When Ti4TaCrGe4 in #156 is calculated with PET-OMat-S (machine-learned potential), the energy of formation is 0.14 eV/atom.

When Co3RhAl4 in #229 is calculated with MS-B86bl, the energy of formation is -0.75 eV/atom.

When HfZrS3Te in #156 is calculated with r²SCAN (remark: doubtful: it includes the strain energy of another functional's geometry), the energy of formation is -1.61 eV/atom.

When La2GaTe in R-3m is calculated with SevenNet-l3i5 (machine-learned potential) (remark: doubtful: it relaxed to a cell whose proportions differ from the given one's by over 8%), the energy of formation is -1.05 eV/atom.

When ordered In0.5Ga0.5Bi in #38 is calculated with GGA-PBEsol, the energy of formation is 0.04 eV/atom.

When Au2GeSe3 in #8 is calculated with GGA-PBEsol, the energy of formation is 0.00 eV/atom.

We ran GGA-PBEsol on Hf2Si2CGe3 in #35 and found that its energy of formation is 0.13 eV/atom.

We ran r²SCAN on TaW6Ti in #123 and found that its energy of formation is -0.07 eV/atom.